First-principles data

## GeTe in R3m, polar rhombohedral structure, in compression along [10-10], other stresses relaxed
DFT-r2SCAN results
remark: past the first instability in r2SCAN
d(Ge–Te) of the most stretched bond at compressive strain ε_c = 20%: 3.954 angstrom
d(Ge–Te) of the most stretched bond at compressive strain ε_c = 21%: 3.917 angstrom
d(Ge–Te) of the most stretched bond at compressive strain ε_c = 21.7%: 3.903 angstrom
d(Ge–Te) of the most stretched bond at compressive strain ε_c = 22%: 3.870 angstrom
d(Ge–Te) of the most stretched bond at compressive strain ε_c = 22.5%: 3.821 angstrom
d(Ge–Te) of the most stretched bond at compressive strain ε_c = 23%: 3.782 angstrom